Simulation summary

α-quartz SiO2 (P3221), B on Si's site next to Ge on Si's site, charge -1, atom: O with 1 B at 1.49 Å and 1 Ge at 1.71 Å, 1.5 Å from the defect | r²SCAN ΔSCF (remark: such values missed their lab check) | core-level O 1s binding-energy shift (relative to the perfect crystal) -2.15 eV | initial-state part of the O 1s shift (relative to the perfect crystal) -1.59 eV | final-state (screening) part of the O 1s shift (relative to the perfect crystal) -0.56 eV